- CaPdH2 [Pmma]: r2SCAN meta-GGA ρ 5.09 g cm⁻³, energy relative to competing phases 21 meV atom⁻¹, atomization energy per atom 3.31 eV atom⁻¹, D(E_F) 0.20 per eV per atom